LAK + Boltzmann transport with a constant relaxation time gives hexagonal Na2CdSn (P63/mmc) (after r2SCAN structural relaxation) (remark: the same calculation in r2SCAN missed its lab check on Hall coefficients for a constant mean free path; its Fermi surface is small, so slight doping could change this greatly; so anisotropic that a polycrystal's value can lie far from the mean) an ordinary weak-field Hall coefficient at 295 K (negative if electron-like) (field along a) of -592 ×10⁻¹⁰ m³/C, an ordinary weak-field Hall coefficient at 295 K (negative if electron-like) (field along c) of 633 ×10⁻¹⁰ m³/C and an ordinary weak-field Hall coefficient at 295 K (negative if electron-like) (averaged over directions) of -184 ×10⁻¹⁰ m³/C.

r2SCAN+SOC + Boltzmann transport with a constant mean free path gives tetragonal PtPb2 (I4/mcm) (after r2SCAN structural relaxation) (remark: the same calculation in r2SCAN missed its lab check; the mean Hall coefficient's sign depends on the scattering that is assumed) an ordinary weak-field Hall coefficient at 295 K (negative if electron-like) (field along a) of 1.99 ×10⁻¹⁰ m³/C, an ordinary weak-field Hall coefficient at 295 K (negative if electron-like) (field along c) of 0.858 ×10⁻¹⁰ m³/C and an ordinary weak-field Hall coefficient at 295 K (negative if electron-like) (averaged over directions) of 1.61 ×10⁻¹⁰ m³/C.

HSE06 + Boltzmann transport with a constant mean free path predicts that tetragonal KRh2As2 (I4/mmm) (after r2SCAN structural relaxation) (remark: the same calculation in r2SCAN missed its lab check; so anisotropic that a polycrystal's value can lie far from the mean) has an ordinary weak-field Hall coefficient at 295 K (negative if electron-like) (field along a) of -7.73 ×10⁻¹⁰ m³/C, an ordinary weak-field Hall coefficient at 295 K (negative if electron-like) (field along c) of -8.20 ×10⁻¹⁰ m³/C and an ordinary weak-field Hall coefficient at 295 K (negative if electron-like) (averaged over directions) of -7.88 ×10⁻¹⁰ m³/C.

LAK + Boltzmann transport with a constant mean free path predicts that cubic copper cobalt sulfide (CuCo2S4) (Fd-3m) (after r2SCAN structural relaxation) (remark: the same calculation in r2SCAN missed its lab check) has an ordinary weak-field Hall coefficient at 295 K (negative if electron-like) of 6.04 ×10⁻¹⁰ m³/C.

PBEsol + Boltzmann transport with a constant mean free path gives cubic CaAuBi (after r2SCAN structural relaxation) (remark: the same calculation in r2SCAN missed its lab check; without dispersion, so weakly bound layers or chains may lie too far apart) an ordinary weak-field Hall coefficient at 295 K (negative if electron-like) of -35.5 ×10⁻¹⁰ m³/C.

PBEsol + Boltzmann transport with a constant mean free path predicts that orthorhombic TiCuGe (Pnma) (r2SCAN-relaxed structure, b < a < c) (remark: the same calculation in r2SCAN missed its lab check) has an ordinary weak-field Hall coefficient at 295 K (negative if electron-like) (field along a) of 1.20 ×10⁻¹⁰ m³/C, an ordinary weak-field Hall coefficient at 295 K (negative if electron-like) (field along b) of 4.82 ×10⁻¹⁰ m³/C, an ordinary weak-field Hall coefficient at 295 K (negative if electron-like) (field along c) of 1.19 ×10⁻¹⁰ m³/C and an ordinary weak-field Hall coefficient at 295 K (negative if electron-like) (averaged over directions) of 2.40 ×10⁻¹⁰ m³/C.

LAK + Boltzmann transport with a constant relaxation time predicts that tetragonal Ni8Bi8SI (P4) (after r2SCAN structural relaxation) (remark: the same calculation in r2SCAN missed its lab check on Hall coefficients for a constant mean free path; a component's sign depends on the scattering that is assumed; so anisotropic that a polycrystal's value can lie far from the mean) has an ordinary weak-field Hall coefficient at 295 K (negative if electron-like) (field along a) of -1.53 ×10⁻¹⁰ m³/C, an ordinary weak-field Hall coefficient at 295 K (negative if electron-like) (field along c) of -23.5 ×10⁻¹⁰ m³/C and an ordinary weak-field Hall coefficient at 295 K (negative if electron-like) (averaged over directions) of -8.86 ×10⁻¹⁰ m³/C.

r2SCAN+SOC + Boltzmann transport with a constant mean free path predicts that LaNiGa (P21/c) (r2SCAN structure, axes a < b < c) (remark: the same calculation in r2SCAN missed its lab check) has an ordinary weak-field Hall coefficient at 295 K (negative if electron-like) (averaged over directions) of 0.082 ×10⁻¹⁰ m³/C.

PBEsol + Boltzmann transport with a constant relaxation time gives ScAu4 (I4/m) (r2SCAN structure) (remark: the same calculation in r2SCAN missed its lab check on Hall coefficients for a constant mean free path; a component's sign depends on the scattering that is assumed) an ordinary weak-field Hall coefficient at 295 K (negative if electron-like) (field along a) of 1.65 ×10⁻¹⁰ m³/C, an ordinary weak-field Hall coefficient at 295 K (negative if electron-like) (field along c) of -1.08 ×10⁻¹⁰ m³/C and an ordinary weak-field Hall coefficient at 295 K (negative if electron-like) (averaged over directions) of 0.737 ×10⁻¹⁰ m³/C.

PBEsol + Boltzmann transport with a constant relaxation time gives B2 RhGa (Pm-3m) (r2SCAN structure) (remark: the same calculation in r2SCAN missed its lab check on Hall coefficients for a constant mean free path; the mean Hall coefficient's sign depends on the scattering that is assumed) an ordinary weak-field Hall coefficient at 295 K (negative if electron-like) of 0.319 ×10⁻¹⁰ m³/C.

r2SCAN+SOC + Boltzmann transport with a constant relaxation time predicts that orthorhombic Hf5Pd9P7 (Amm2) (r2SCAN-relaxed structure, a < c < b) (remark: the same calculation in r2SCAN missed its lab check on Hall coefficients for a constant mean free path; so anisotropic that a polycrystal's value can lie far from the mean) has an ordinary weak-field Hall coefficient at 295 K (negative if electron-like) (field along a) of -17.1 ×10⁻¹⁰ m³/C, an ordinary weak-field Hall coefficient at 295 K (negative if electron-like) (field along b) of -1.88 ×10⁻¹⁰ m³/C, an ordinary weak-field Hall coefficient at 295 K (negative if electron-like) (field along c) of 25.6 ×10⁻¹⁰ m³/C and an ordinary weak-field Hall coefficient at 295 K (negative if electron-like) (averaged over directions) of 2.22 ×10⁻¹⁰ m³/C.

PBEsol + Boltzmann transport with a constant relaxation time gives hexagonal BaTl2 (P63/mmc) (after r2SCAN structural relaxation) (remark: the same calculation in r2SCAN missed its lab check on Hall coefficients for a constant mean free path; the mean Hall coefficient's sign depends on the scattering that is assumed) an ordinary weak-field Hall coefficient at 295 K (negative if electron-like) (field along a) of -38.2 ×10⁻¹⁰ m³/C, an ordinary weak-field Hall coefficient at 295 K (negative if electron-like) (field along c) of -41.3 ×10⁻¹⁰ m³/C and an ordinary weak-field Hall coefficient at 295 K (negative if electron-like) (averaged over directions) of -39.2 ×10⁻¹⁰ m³/C.

LAK + Boltzmann transport with a constant relaxation time gives orthorhombic CaNiGa2 (Cmcm) (r2SCAN-relaxed structure, a < c < b) (remark: the same calculation in r2SCAN missed its lab check on Hall coefficients for a constant mean free path) an ordinary weak-field Hall coefficient at 295 K (negative if electron-like) (field along a) of 0.017 ×10⁻¹⁰ m³/C, an ordinary weak-field Hall coefficient at 295 K (negative if electron-like) (field along b) of 2.69 ×10⁻¹⁰ m³/C, an ordinary weak-field Hall coefficient at 295 K (negative if electron-like) (field along c) of -0.320 ×10⁻¹⁰ m³/C and an ordinary weak-field Hall coefficient at 295 K (negative if electron-like) (averaged over directions) of 0.795 ×10⁻¹⁰ m³/C.

PBEsol + Boltzmann transport with a constant relaxation time predicts that orthorhombic Hf3Ni4Ge4 (Immm) (r2SCAN-relaxed structure, a < b < c) (remark: the same calculation in r2SCAN missed its lab check on Hall coefficients for a constant mean free path; so anisotropic that a polycrystal's value can lie far from the mean) has an ordinary weak-field Hall coefficient at 295 K (negative if electron-like) (field along a) of 41.7 ×10⁻¹⁰ m³/C, an ordinary weak-field Hall coefficient at 295 K (negative if electron-like) (field along b) of -0.875 ×10⁻¹⁰ m³/C, an ordinary weak-field Hall coefficient at 295 K (negative if electron-like) (field along c) of 47.7 ×10⁻¹⁰ m³/C and an ordinary weak-field Hall coefficient at 295 K (negative if electron-like) (averaged over directions) of 29.5 ×10⁻¹⁰ m³/C.

r2SCAN + Boltzmann transport with a constant mean free path predicts that orthorhombic LaPtGa (Pnma) (r2SCAN-relaxed structure, b < a < c) (remark: this method missed its lab check; the mean Hall coefficient's sign depends on the scattering that is assumed; the bands' parts of the mean Hall coefficient nearly cancel, so unequal scattering could change even its sign) has an ordinary weak-field Hall coefficient at 295 K (negative if electron-like) (field along a) of -0.844 ×10⁻¹⁰ m³/C, an ordinary weak-field Hall coefficient at 295 K (negative if electron-like) (field along b) of -2.58 ×10⁻¹⁰ m³/C, an ordinary weak-field Hall coefficient at 295 K (negative if electron-like) (field along c) of -1.65 ×10⁻¹⁰ m³/C and an ordinary weak-field Hall coefficient at 295 K (negative if electron-like) (averaged over directions) of -1.69 ×10⁻¹⁰ m³/C.

LAK + Boltzmann transport with a constant relaxation time gives PdBi (P21/c) (r2SCAN structure, axes a < c < b) (remark: the same calculation in r2SCAN missed its lab check on Hall coefficients for a constant mean free path) an ordinary weak-field Hall coefficient at 295 K (negative if electron-like) (averaged over directions) of 0.968 ×10⁻¹⁰ m³/C.

HSE06 + Boltzmann transport with a constant mean free path gives A15 V3As (Pm-3n) (r2SCAN structure) (remark: the same calculation in r2SCAN missed its lab check; this method found a gap on its coarse mesh, which may be false) an ordinary weak-field Hall coefficient at 295 K (negative if electron-like) of -1.03 ×10⁻¹⁰ m³/C.

r2SCAN + Boltzmann transport with a constant relaxation time predicts that tetragonal Hf2CuSb3 (P-4m2) (after r2SCAN structural relaxation) (remark: this method missed its lab check on Hall coefficients for a constant mean free path; a component's sign depends on the scattering that is assumed; so anisotropic that a polycrystal's value can lie far from the mean) has an ordinary weak-field Hall coefficient at 295 K (negative if electron-like) (field along a) of 2.08 ×10⁻¹⁰ m³/C, an ordinary weak-field Hall coefficient at 295 K (negative if electron-like) (field along c) of 1.78 ×10⁻¹⁰ m³/C and an ordinary weak-field Hall coefficient at 295 K (negative if electron-like) (averaged over directions) of 1.98 ×10⁻¹⁰ m³/C.

r2SCAN+SOC + Boltzmann transport with a constant mean free path predicts that orthorhombic BaPd (Cmcm) (r2SCAN-relaxed structure, a < c < b) (remark: the same calculation in r2SCAN missed its lab check; the mean Hall coefficient's sign depends on the scattering that is assumed; so anisotropic that a polycrystal's value can lie far from the mean) has an ordinary weak-field Hall coefficient at 295 K (negative if electron-like) (field along a) of 15.2 ×10⁻¹⁰ m³/C, an ordinary weak-field Hall coefficient at 295 K (negative if electron-like) (field along b) of 102 ×10⁻¹⁰ m³/C, an ordinary weak-field Hall coefficient at 295 K (negative if electron-like) (field along c) of -67.5 ×10⁻¹⁰ m³/C and an ordinary weak-field Hall coefficient at 295 K (negative if electron-like) (averaged over directions) of 16.5 ×10⁻¹⁰ m³/C.

r2SCAN+SOC + Boltzmann transport with a constant relaxation time gives hexagonal Nb7Ru6B8 (P6/m) (after r2SCAN structural relaxation) (remark: the same calculation in r2SCAN missed its lab check on Hall coefficients for a constant mean free path; a component's sign depends on the scattering that is assumed; so anisotropic that a polycrystal's value can lie far from the mean) an ordinary weak-field Hall coefficient at 295 K (negative if electron-like) (field along a) of -1.91 ×10⁻¹⁰ m³/C, an ordinary weak-field Hall coefficient at 295 K (negative if electron-like) (field along c) of -47.1 ×10⁻¹⁰ m³/C and an ordinary weak-field Hall coefficient at 295 K (negative if electron-like) (averaged over directions) of -17.0 ×10⁻¹⁰ m³/C.

HSE06 + Boltzmann transport with a constant relaxation time gives hexagonal titanium monoarsenide (TiAs) (P63/mmc) (after r2SCAN structural relaxation) (remark: the same calculation in r2SCAN missed its lab check on Hall coefficients for a constant mean free path) an ordinary weak-field Hall coefficient at 295 K (negative if electron-like) (field along a) of -0.198 ×10⁻¹⁰ m³/C, an ordinary weak-field Hall coefficient at 295 K (negative if electron-like) (field along c) of -2.98 ×10⁻¹⁰ m³/C and an ordinary weak-field Hall coefficient at 295 K (negative if electron-like) (averaged over directions) of -1.12 ×10⁻¹⁰ m³/C.

HSE06 + Boltzmann transport with a constant mean free path predicts that AlB2-type BaGa2 (P6/mmm) (r2SCAN structure) (remark: the same calculation in r2SCAN missed its lab check; the mean Hall coefficient's sign depends on the scattering that is assumed; so anisotropic that a polycrystal's value can lie far from the mean) has an ordinary weak-field Hall coefficient at 295 K (negative if electron-like) (field along a) of -17.5 ×10⁻¹⁰ m³/C, an ordinary weak-field Hall coefficient at 295 K (negative if electron-like) (field along c) of 10.4 ×10⁻¹⁰ m³/C and an ordinary weak-field Hall coefficient at 295 K (negative if electron-like) (averaged over directions) of -8.24 ×10⁻¹⁰ m³/C.

HSE06 + Boltzmann transport with a constant mean free path gives tetragonal CaNi2As2 (I4/mmm) (after r2SCAN structural relaxation) (remark: the same calculation in r2SCAN missed its lab check) an ordinary weak-field Hall coefficient at 295 K (negative if electron-like) (field along a) of 1.49 ×10⁻¹⁰ m³/C, an ordinary weak-field Hall coefficient at 295 K (negative if electron-like) (field along c) of -0.426 ×10⁻¹⁰ m³/C and an ordinary weak-field Hall coefficient at 295 K (negative if electron-like) (averaged over directions) of 0.850 ×10⁻¹⁰ m³/C.

HSE06 + Boltzmann transport with a constant relaxation time predicts that orthorhombic La3Sn4 (Cmcm) (r2SCAN-relaxed structure, a < b < c) (remark: the same calculation in r2SCAN missed its lab check on Hall coefficients for a constant mean free path) has an ordinary weak-field Hall coefficient at 295 K (negative if electron-like) (field along a) of 11.0 ×10⁻¹⁰ m³/C, an ordinary weak-field Hall coefficient at 295 K (negative if electron-like) (field along b) of 15.9 ×10⁻¹⁰ m³/C, an ordinary weak-field Hall coefficient at 295 K (negative if electron-like) (field along c) of 17.9 ×10⁻¹⁰ m³/C and an ordinary weak-field Hall coefficient at 295 K (negative if electron-like) (averaged over directions) of 14.9 ×10⁻¹⁰ m³/C.